Computed values

AsB2P (110) surface [I-42d], 9.8 Å film | r2SCAN meta-GGA | electron affinity 4.86 eV
Ca3Pt4Zn7 [P-1] | HISS | density of states within about 0.4 eV of the Fermi level 0.308 states/eV per atom